First-principles data

an As dangling bond (backed by one As, one Ga and one In) with added Br near the interface of Al2O3 on As-terminated In0.5Ga0.5As(001) (0.9 Å into the In0.5Ga0.5As from interface 1, the upper As-terminated (001) face of In0.5Ga0.5As against Al2O3) was studied in HISS (remark: one site in one model; the site was built around H, so may be tight; a lower structure may be missing; the passivant also bonds to other atoms; not checked against measurements), where its passivation reaction energy relative to Br2 molecules, with the Fermi level at In0.5Ga0.5As midgap (negative if exothermic) equals -0.95 eV and its passivation energy ΔE_pass with HBr as precursor and 1/2 H2 as by-product (negative = exothermic), EF at midgap of In0.5Ga0.5As equals -0.39 eV.